Simulation summary

HSE06 gives S at the C position (S_C) in 4H-SiC (4H polytype, charge +1, spin 1/2, on the hexagonal site of C, about Cs symmetry, nucleus: Si with 4 C at 1.88 to 1.89 Å, 2.71 Å from the atom with the most spin, mean of 2 alike) (remark: rough, as it's sensitive to the k-mesh; the isotropic part lacks core polarization) an eigenvalue of A(²⁹Si) closest to zero of -17.5 MHz, a ²⁹Si principal hyperfine coupling constant (intermediate in magnitude) of -17.7 MHz and a ²⁹Si HF tensor principal value Aii (largest in magnitude) of -22.2 MHz.

HSE06 gives the Zn-Li pair (Zn_Si–Li_i) in Si (charge 0, spin 1/2, about C1 symmetry, nucleus: Si with 4 Si at 2.36 to 2.37 Å, 3.82 Å from the atom with the most spin) (remark: probably depends on the cell's size; the isotropic part lacks core polarization) an eigenvalue of A(²⁹Si) closest to zero of -5.36 MHz, a ²⁹Si principal hyperfine coupling constant (intermediate in magnitude) of -5.87 MHz and a ²⁹Si HF tensor principal value Aii (largest in magnitude) of -20.4 MHz.

HSE06 gives B on Si's site next to Mg on Si's site in β-Si3N4 (P63/m) (charge -2, spin 1/2, about Cs symmetry, nucleus: Si with 4 N at 1.72 to 1.74 Å, 1.74 Å from the atom with the most spin) (remark: the isotropic part lacks core polarization) an eigenvalue of A(²⁹Si) closest to zero of 30.1 MHz, a ²⁹Si principal hyperfine coupling constant (intermediate in magnitude) of 32.3 MHz and a ²⁹Si HF tensor principal value Aii (largest in magnitude) of 33.3 MHz.